DFT results

the gas-phase reaction SiH2(NEt2)2 → Si(NEt2)2 + H2 was studied in r2SCAN-D4//PBE0-D3(BJ) (remark: the same calculation in ωB97M-V missed its lab check), where its enthalpy of activation at 298 K (one step) equals 279.4 kJ mol⁻¹. An ordered monolayer of the thiol C8H18S (R-SH → RS* + ½ H2, R = octyl) on Mo(110) (clean surface) was studied in optB88-vdW on rev-vdW-DF2 geometries (remark: not checked against measurements; a small difference, which magnifies errors), where its incremental reaction energy per added molecule (3.58 → 4.09 nm⁻², negative if exothermic) equals -2.9 eV and its incremental reaction energy per added molecule (4.09 → 4.77 nm⁻², negative if exothermic) equals -3.2 eV. Within rev-vdW-DF2//PBE0-D3(BJ), the gas-phase reaction NbCl3 → NbCl2 + Cl (remark: not checked against measurements) is found to have an enthalpy of reaction at 298 K of 436.1 kJ mol⁻¹. The reaction SiH2* → SiH* + H* (decomposition of an adsorbed fragment; the group's H moves to a surface Si atom that is two bonds from its site) bridging the two atoms of one dimer (Si and Si) on otherwise clean Si(001)-2x1 strained in plane by +1.5% (2.44 nm² supercell) was studied in RPBE//r2SCAN+rVV10 (remark: not checked against measurements; the path was followed in a higher electronic state), where its ΔE_rxn equals 0.17 eV. Within r2SCAN+rVV10, a freestanding (101)-oriented rutile TiO2 (P42/mnm) film 6 cation layers thick (double-sided adsorption, 2 HCl per side per (2×1) cell of 50 Å²) (remark: not checked against measurements; sensitive to the arrangement of H; the k-mesh can miss a band edge) is found to have an average ionization potential of the two surfaces of 8.11 eV, an E_vac − E_CBM averaged over both faces of 5.65 eV and a computed energy gap (counting any surface states) of 2.46 eV. an isolated neutral Ne–As atom pair (for the lowest-energy unrestricted determinant found) was studied in scalar-relativistic r2SCAN, where its expectation value of the S² operator with the atoms 1.6 Å apart equals 0.76, its expectation value of the S² operator with the atoms 1.8 Å apart equals 0.76, its expectation value of the S² operator with the atoms 2 Å apart equals 3.75, its expectation value of the S² operator with the atoms 2.2 Å apart equals 3.75, its expectation value of the S² operator with the atoms 2.4 Å apart equals 3.75 and its expectation value of the S² operator with the atoms 2.6 Å apart equals 3.75. Within LAK on r2SCAN geometries, an In atom (bonded to 5 O; 3.38 Å from the defect) at an O vacancy (charge 0; the missing O was bonded to 1 In and 2 Ga; nearest metals Ga at 1.5 Å, In at 1.7 Å, Ga at 2.5 Å, Zn at 3.3 Å and In at 3.4 Å) in low-density amorphous structure of InGaZnO4 at 5.53 grams per cubic centimetre (remark: such values missed their lab check, which had only other elements; a learned potential made the glass) is found to have a nuclear quadrupole interaction constant C_Q(¹¹⁵In) of 297 MHz. the reaction cyclo[C(CH3)N(CH3)SiHN(CH3)]* → SiHN(C(CH3)(NCH3))(CH3)* on Ir(111) was studied in optB88-vdW//rev-vdW-DF2 (remark: not checked against measurements), where its reaction energy with each species adsorbed separately equals 0.06 eV.